First-principles data

Formula  System  Method  Remark  Result
amorphous In-Ga-Zn oxide (In:Ga:Zn = 1:2:1)  O atom (bonded to 4 In; 3.19 Å from the defect) at an O vacancy holding one H (charge +1; as H on metal; the missing O was bonded to 1 In, 2 Ga and 1 Zn; nearest metals Ga at 1.8 Å, In at 2.0 Å, Ga at 2.5 Å, Zn at 2.6 Å and Ga at 3.7 Å)  DFT (r2SCAN)  not checked against measurements; a learned potential made the glass; without the cell's charged background, about 0.2 eV higher per unit of positive charge; with the core hole its sign may differ  initial-state O 1s binding-energy shift (relative to its element's mean in the defect-free film) 0.14 eV; initial-state O 1s binding-energy shift (relative to the same atom without the defect) 0.16 eV
isolated system of one neutral potassium atom and one neutral silver atom  lowest-lying state found, unrestricted orbitals  scalar-relativistic MP2  unlike r2SCAN's  net number of unpaired spins (0.4 Å apart) 2; net number of unpaired spins (0.45 Å apart) 2